{"formula": "bare α-Al2O3 (0001) substrate", "case": "surface Al atom (bonded to 4 O; 1.9 Å below the adsorbate-free surface's top heavy atom) beside the adsorbed product of the step SiCl3* → SiCl2* + Cl* (earlier: Si2Cl6 dissociates at its bond to SiCl3; SiCl3 = trichlorosilyl), θ = 0.73 nm⁻²", "xc": "PBEsol ΔSCF on r2SCAN+rVV10 geometries", "remark": "its lab check passed, but had no case like this; its calibration, in a metal, may not carry over; the product may have lower forms", "core-level Al 2p3/2 binding energy (from the vacuum level of the adsorbate-free surface, calibrated to one measured line) [eV]": 79.57}